Relaxed structures from a DFT study of a Ga vacancy near the interface of SiO2 on the polar faces of Al0.25Ga0.75N

They can include metastable forms and reference structures, such as a clean host or a free molecule. Learned potentials proposed many of the starting structures, and made any amorphous part.

A periodic cell (Al40Ga117H12N150O146Si66, charge -2, net moment 1 μB), relaxed in HSE06:
531
Lattice="11.0371 11.4701 0 -11.9201 11.4701 0 0.8757 -0.6175 24.9292" pbc="T T T"
N -9.181 8.838 0.45
N 2.298 8.835 0.449
N -2.988 7.18 0.499
N -3.426 18.65 0.48
N -6.86 11.061 0.601
N 4.621 11.059 0.592
N -2.08 4.156 0.688
N 3.292 5.712 0.719
N 0.158 6.442 0.712
N -6.06 7.93 0.698
N 5.421 7.929 0.686
N -2.521 15.626 0.677
N -5.681 16.361 0.739
N 2.851 17.181 0.723
N -0.281 17.912 0.706
N -0.726 9.563 0.85
N 7.78 10.319 0.838
N 5.795 16.359 0.751
N -1.166 21.033 0.841
N -1.111 1.134 0.93
N 1.031 3.39 0.856
N -3.7 10.322 0.853
N -10.044 11.882 0.873
N 1.437 11.878 0.874
N -1.552 12.604 0.935
N -4.699 13.373 0.872
N 6.778 13.37 0.873
N 0.592 14.858 0.852
N -7.789 14.162 0.959
N 3.688 14.159 0.961
Ga -1.186 7.712 1.243
Ga -7.391 9.298 1.232
Ga 4.094 9.294 1.226
Ga -1.629 19.181 1.242
Ga -0.328 4.695 1.348
Ga -3.454 5.405 1.26
Ga 1.921 7.028 1.275
Ga -4.264 8.513 1.32
Ga 7.22 8.507 1.313
Al -10.43 10.062 1.292
Al 1.051 10.06 1.292
Ga -8.181 12.318 1.329
Ga 3.302 12.312 1.327
Ga -0.77 16.165 1.343
Ga -3.892 16.88 1.257
Ga 1.475 18.499 1.277
Ga -2.472 2.39 1.414
Ga 2.786 3.97 1.434
Al 5.018 6.169 1.379
Al -1.995 10.856 1.444
Al 9.482 10.852 1.435
Ga 6.35 11.549 1.361
Ga -5.131 11.558 1.367
Ga -2.913 13.867 1.415
Ga 2.342 15.439 1.436
Al 4.573 17.639 1.385
Al 0.587 1.652 1.467
Al 0.148 13.122 1.468
Ga -6.013 14.642 1.507
Ga 5.463 14.635 1.51
N -3.45 5.45 3.242
N -1.21 7.719 3.215
N 7.155 8.482 3.245
N -7.378 9.227 3.225
N 4.101 9.225 3.214
N 1.098 9.979 3.203
N -3.889 16.92 3.228
N 1.53 18.483 3.25
N -1.651 19.188 3.204
N 0.66 21.452 3.198
N 0.621 1.643 3.323
N -0.316 4.69 3.286
N 5 6.215 3.267
N 1.967 7.011 3.253
N -4.325 8.485 3.261
N -2.04 10.795 3.311
N 9.437 10.796 3.296
N -5.152 11.561 3.308
N 6.326 11.556 3.299
N -8.199 12.326 3.291
N 3.282 12.321 3.291
N 0.182 13.112 3.324
N -2.952 13.877 3.348
N 8.526 13.876 3.349
N -0.755 16.158 3.274
N 4.56 17.687 3.281
N 2.802 3.998 3.36
N -6.014 14.677 3.409
N 5.463 14.675 3.416
N 2.363 15.467 3.364
Ga 1.027 3.436 3.949
Ga -2.093 4.207 3.928
Al 3.262 5.749 3.914
Ga 0.161 6.48 3.879
Ga -2.972 7.221 3.898
Al -6.063 7.988 3.871
Al 5.423 7.983 3.871
Al 2.383 8.755 3.886
Ga -0.703 9.501 3.864
Ga -3.825 10.278 3.922
Ga 7.655 10.265 3.924
Ga -6.911 11.022 3.927
Ga 4.573 11.013 3.927
Ga -9.976 11.794 3.884
Ga 1.505 11.797 3.883
Ga -1.604 12.599 3.934
Ga 9.874 12.587 3.93
Ga -2.535 15.688 3.937
Al -5.6 16.45 3.929
Al 5.872 16.444 3.926
Al 2.812 17.22 3.917
Ga -0.285 17.949 3.883
Ga -3.413 18.69 3.916
Al 1.933 20.225 3.892
Ga -1.148 20.969 3.861
Ga 6.763 13.336 3.974
Ga -4.714 13.352 3.98
Ga -7.798 14.129 3.954
Ga 3.675 14.123 3.954
Ga 0.579 14.911 3.951
N 3.219 5.753 5.809
N 0.175 6.45 5.847
N -2.966 7.246 5.845
N -6.07 8.026 5.777
N 5.401 8.018 5.758
N 2.393 8.734 5.804
N -0.715 9.509 5.806
N -9.988 11.811 5.822
N 1.492 11.805 5.823
N -5.607 16.447 5.803
N 5.879 16.442 5.816
N 2.79 17.224 5.814
N -0.247 17.906 5.826
N -3.402 18.716 5.838
N 1.954 20.205 5.814
N -1.153 20.997 5.784
N 0.987 3.446 5.873
N -2.046 4.216 5.869
N -3.864 10.31 5.872
N 7.62 10.313 5.853
N -6.887 11.008 5.884
N 4.593 11.002 5.884
N -1.608 12.581 5.86
N 9.869 12.588 5.857
N -4.735 13.315 5.906
N 6.742 13.309 5.901
N -7.812 14.121 5.883
N 3.669 14.114 5.887
N 0.553 14.909 5.874
N -2.475 15.685 5.859
Al -0.304 4.694 6.45
Al 1.922 6.978 6.42
Ga 1.049 10.025 6.445
Ga -2.056 10.785 6.445
Ga 9.416 10.773 6.439
Al 1.47 18.445 6.441
Ga 0.606 1.622 6.462
Ga 2.776 3.959 6.455
Ga -3.407 5.462 6.517
Ga 5.016 6.25 6.498
Ga -1.185 7.741 6.454
Ga -4.314 8.509 6.495
Al 4.148 9.239 6.455
Al -7.347 9.253 6.45
Al 6.327 11.544 6.492
Al -5.161 11.566 6.485
Ga -8.228 12.317 6.476
Ga 3.257 12.303 6.481
Ga 0.166 13.093 6.466
Ga -2.941 13.888 6.469
Ga 8.532 13.865 6.455
Ga -6.023 14.679 6.504
Ga 5.45 14.653 6.49
Ga 2.333 15.427 6.456
Al -0.745 16.17 6.454
Ga 4.563 17.717 6.503
Ga -1.629 19.212 6.49
Ga 0.592 21.497 6.46
Ga 7.18 8.492 6.561
Ga -3.841 16.956 6.593
N -0.311 4.664 8.332
N 1.907 6.951 8.323
N -0.732 16.122 8.333
N 1.529 18.41 8.344
N -1.463 19.286 8.329
N 0.634 1.59 8.403
N 2.79 3.914 8.39
N -1.217 7.76 8.398
N 6.982 8.6 8.413
N -7.302 9.229 8.359
N 4.114 9.227 8.359
N -10.396 10.124 8.42
N 1.035 10.085 8.406
N -2.052 10.752 8.378
N 9.422 10.784 8.37
N -5.169 11.575 8.376
N 6.305 11.614 8.378
N 3.222 12.347 8.436
N -8.256 12.356 8.428
N 0.202 13.041 8.405
N -2.932 13.814 8.377
N 8.526 13.865 8.371
N -6.103 14.667 8.448
N 5.415 14.708 8.441
N 2.372 15.378 8.388
N -3.942 16.726 8.432
N -3.448 5.443 8.467
N -6.405 6.244 8.492
N 5.035 6.235 8.485
N -4.352 8.48 8.457
Ga 0.103 6.455 8.927
Ga 2.353 8.755 8.9
Al -7.824 14.141 8.941
Al 3.672 14.14 8.934
Ga -0.368 17.942 8.92
Ga 1.926 20.228 8.89
Ga 1.018 3.393 9.028
Ga -2.073 4.163 9.016
Ga 3.276 5.679 9.02
Ga 7.64 10.23 8.975
Ga -3.835 10.285 8.99
Ga -6.925 11.039 9.01
Ga 4.572 11.014 8.997
Al 1.497 11.828 9.014
Al -9.975 11.855 9.009
Ga -1.616 12.56 8.961
Ga 9.852 12.567 8.952
Ga -4.716 13.397 9.004
Ga 6.755 13.381 9.016
Ga 0.58 14.863 9.02
Ga -2.538 15.658 8.995
Ga 2.849 17.143 9.02
Ga -1.181 20.969 9.004
Ga -2.978 7.237 9.099
Al -6.063 8.007 9.145
Al 5.433 8.008 9.113
Ga -0.722 9.526 9.057
Al -5.582 16.422 9.109
Al 5.876 16.421 9.136
N 2.335 8.68 10.839
N -7.859 14.181 10.784
N 3.642 14.18 10.778
N 1.907 20.172 10.849
N -2.056 4.106 10.93
N 0.14 6.481 10.852
N -3.797 10.287 10.909
N 7.67 10.298 10.911
N -1.62 12.571 10.868
N 9.845 12.591 10.86
N -2.481 15.553 10.919
N -0.278 17.94 10.856
N 0.977 3.31 10.977
N 3.191 5.714 11.011
N -2.955 7.237 11.04
N -6.954 11.017 10.999
N 4.521 11.006 11.004
N 1.523 11.835 10.965
N -9.954 11.865 10.969
N -4.671 13.379 10.962
N 6.806 13.388 10.964
N 0.555 14.77 10.969
N 2.772 17.186 11.01
N -1.136 21.043 11.022
Al 1.865 6.942 11.145
N -6.138 8.074 11.135
N 5.32 8.07 11.14
N -0.673 9.564 11.056
N -5.627 16.385 11.098
N 5.868 16.399 11.1
Al 1.439 18.419 11.115
Ga -8.142 12.444 11.449
Ga 3.326 12.434 11.398
N -3.376 18.696 11.39
Ga 0.665 21.522 11.389
Al 0.528 1.543 11.541
Ga -0.292 4.671 11.517
Ga 1.149 10.032 11.523
Ga -2.058 10.823 11.517
Ga 9.408 10.827 11.471
Ga -5.138 11.585 11.504
Ga 6.339 11.588 11.511
Al 0.102 13.007 11.531
Al -2.898 13.829 11.532
Al 8.568 13.835 11.541
Ga -0.729 16.134 11.494
Ga 2.735 3.887 11.647
Al 3.927 9.314 11.639
Ga -6.111 14.544 11.561
Ga 5.376 14.547 11.584
Ga 2.302 15.356 11.643
Ga -3.777 16.805 11.649
Ga -3.327 5.404 11.665
Ga -1.158 7.73 11.724
Ga -4.27 8.54 11.674
Ga 7.171 8.57 11.67
Al -7.537 9.33 11.676
Ga -1.521 19.213 11.729
Ga 4.972 6.213 11.783
Ga 4.527 17.687 11.796
O -6.819 13.477 13.04
O 2.697 9.679 13.109
O 4.688 13.525 13.059
O 0.224 0.958 13.158
H 2.774 3.78 13.173
H -0.946 7.847 13.243
O -8.59 9.654 13.161
O -0.184 12.434 13.159
O -2.596 13.599 13.229
O 8.87 13.614 13.235
H 2.362 15.251 13.168
O -0.572 16.572 13.244
H -1.213 19.363 13.24
O -0.106 5.158 13.252
O -4.982 11.384 13.275
O 6.49 11.438 13.289
O -2.79 5.271 13.388
O -3.936 8.919 13.443
O -3.267 16.615 13.391
O 7.47 8.948 13.451
O 4.966 6.071 13.623
O 4.538 17.552 13.632
O -2.373 11.04 13.686
O 9.067 11.053 13.754
Si -1.604 12.553 13.924
Si 9.847 12.552 13.938
Si -3.953 10.416 14.01
Si 7.484 10.437 14.032
Si -1.399 5.252 14.19
Si -1.868 16.656 14.174
Si -6.695 13.734 14.644
O 3.306 7.714 14.742
Si -8.373 9.239 14.738
Si 3.004 9.285 14.696
Si 4.796 13.766 14.66
O -5.523 14.869 14.819
O 5.942 14.928 14.838
O 2.836 19.121 14.808
O 4.348 10.116 14.945
Si 4.162 6.357 14.981
Si 3.729 17.791 15
O -6.979 9.951 15.066
O -1.862 17.999 15.127
O -1.296 4.022 15.231
O -1.389 6.562 15.186
O 3.306 14.142 15.176
O -8.165 14.177 15.162
O 2.599 16.647 15.249
O 3.02 5.226 15.252
O -1.739 15.463 15.256
O -0.84 1.472 15.469
O -1.277 12.912 15.466
O -4.462 10.524 15.552
O 6.911 10.484 15.56
O -6.302 12.464 15.552
O 5.221 12.52 15.587
O 1.179 3.233 15.677
O 0.737 14.672 15.705
Si 2.711 3.743 15.82
O -9.547 9.582 15.816
O 1.844 9.554 15.803
Si 2.27 15.181 15.837
Si -6.01 10.921 15.895
Si 5.379 10.945 15.865
O -4.162 17.032 15.929
Si -0.387 2.954 15.993
O -3.702 5.575 15.95
Si -0.831 14.393 16.009
Si -4.778 15.515 16.105
Si 6.713 15.531 16.126
O 5.086 6.537 16.345
Si -2.514 6.663 16.32
Si -2.964 18.12 16.279
O -6.375 6.496 16.359
O 8.665 8.249 16.523
O -2.842 8.254 16.571
O -0.97 21.116 16.642
O -0.583 9.673 16.693
O -3.758 14.452 16.771
O 7.745 14.461 16.754
Si 0.564 20.873 17.146
Si 0.957 9.403 17.163
O -5.958 15.706 17.203
Si 9.503 9.379 17.343
O 5.556 15.694 17.253
O 2.985 3.786 17.393
Si -2.024 9.39 17.401
O -6.407 10.621 17.422
O 4.91 10.589 17.365
O 2.555 15.244 17.408
O -0.809 3.046 17.569
O 8.637 10.726 17.627
O -1.264 14.479 17.581
Si 5.62 5.741 17.682
O -2.905 10.721 17.714
Si 5.19 17.198 17.713
O -2.428 17.639 17.732
O -1.978 6.177 17.77
O 1.071 7.95 17.923
O 0.67 19.419 17.91
Si -2.356 2.95 18.083
Si -2.813 14.416 18.096
O -10.025 10.548 18.226
O 1.449 10.545 18.226
O -4.525 6.262 18.543
O 6.947 6.263 18.51
Si 3.145 4.612 18.746
O 4.409 5.63 18.738
Si 2.706 16.077 18.758
O 3.971 17.093 18.758
O -2.012 20.375 18.842
Si -3.008 5.762 18.949
O -1.602 8.903 18.891
Si 4.962 11.021 18.916
O 8.493 13.041 18.88
O -2.997 13.054 18.923
Si -3.455 17.24 18.919
O 1.847 5.552 18.964
Si -6.488 11.042 18.97
Si 8.063 11.497 18.955
O 1.408 17.019 18.966
O -2.839 4.15 19.078
Si -3.427 11.515 19.051
O -7.411 12.371 19.126
O 4.074 12.366 19.134
O -3.288 15.631 19.073
O 6.49 11.411 19.174
Si 1.399 7.073 19.275
O -4.989 11.452 19.344
Si 0.968 18.544 19.268
Si -10.216 11.098 19.75
O 3.395 3.436 19.813
O -7.005 9.742 19.811
O 4.485 9.733 19.801
Si 1.271 11.097 19.751
O 2.956 14.903 19.827
O 2.119 1.175 19.964
O 2.631 7.821 20
O 1.679 12.646 19.958
O 2.197 19.283 20.009
Si -8.323 13.33 20.081
Si 3.159 13.326 20.085
Si -1.488 9.833 20.22
Si 9.983 9.835 20.175
O -0.253 10.859 20.184
O 11.209 10.874 20.167
O -2.532 6.479 20.31
O 0.131 6.881 20.288
O -2.77 10.788 20.342
O 8.681 10.766 20.262
O -2.979 17.967 20.273
O -0.313 18.363 20.267
Si -8.191 9.108 20.723
Si 3.296 9.107 20.716
O -9.324 10.258 20.797
O 2.177 10.268 20.794
Si -1.257 7.116 21.079
Si -1.705 18.595 21.052
O -1.838 20.188 21.314
O -1.379 8.708 21.351
O -7.572 13.367 21.504
O 3.904 13.364 21.511
O -6.143 11.214 22.12
O 5.35 11.218 22.107
O -7.833 8.659 22.246
O 3.645 8.654 22.24
O -1.364 6.462 22.588
Si -6.677 12.635 22.609
Si 4.806 12.631 22.608
O -1.814 17.937 22.558
O 5.36 4.203 23.225
O -5.325 8.637 23.178
O 6.149 8.636 23.167
O 4.921 15.675 23.23
O 1.127 18.784 23.25
O 0.002 4.284 23.293
O 2.764 4.707 23.343
O 1.569 7.309 23.251
O -0.442 15.762 23.282
O 2.325 16.18 23.343
O -1.264 1.925 23.378
O -2.697 4.1 23.388
O -4.071 6.263 23.409
O 7.406 6.263 23.395
O -5.483 13.417 23.375
O -1.697 13.395 23.37
O 5.995 13.416 23.38
O -3.137 15.565 23.372
O 1.549 0.873 23.509
O 4.683 6.614 23.547
Ga 6.023 10.372 23.542
O 1.111 12.337 23.51
O -2.739 8.336 23.573
O 8.739 8.337 23.553
Si 2.71 8.376 23.559
Ga -5.461 10.373 23.553
O -1.145 10.355 23.637
O 10.336 10.354 23.625
O -3.718 10.906 23.584
O 7.765 10.907 23.572
O 4.245 18.084 23.553
Si 2.266 19.852 23.562
Ga 1.202 5.57 23.693
Si -2.517 6.752 23.693
O -9.455 9.869 23.673
O 2.023 9.862 23.673
O -7.8 12.144 23.744
O 3.686 12.128 23.743
Ga -4.898 15.193 23.731
Ga 6.579 15.19 23.738
Ga 0.761 17.043 23.69
Si -2.959 18.224 23.675
Si -1.267 3.465 23.803
Si 6.156 7.236 23.845
Si -1.707 14.936 23.795
Ga -0.197 0.595 23.887
Si 4.212 5.079 23.851
Si -5.323 7.237 23.855
Ga -0.636 12.067 23.891
Si 3.772 16.55 23.855
Si -2.614 9.859 24.018
Si 8.867 9.858 24.005
Si -9.201 11.418 24.049
Si 2.281 11.411 24.049
H 1.934 2.752 24.762
H 0.096 9.044 24.76
H -3.862 12.722 24.779
H 7.615 12.722 24.779
H 1.498 14.218 24.759
H -0.341 20.512 24.752
H -6.822 13.58 24.877
H 4.656 13.577 24.878
